According to r2SCAN+rVV10, RbInO (C2/m, monoclinic) has an electron effective mass along an axis tilted 12 degrees from [10−1] of 0.36 m_0, an electron effective mass along an axis tilted 29 degrees from [101] of 0.45 m_0 and an electron effective mass along b of 0.57 m_0.
According to r²SCAN, CuAl2Cr3Se8 (R3m, rhombohedral) has a conduction-band effective mass parallel to the ab plane of 0.69 m_0 and an electron effective mass along c of 6.4 m_0.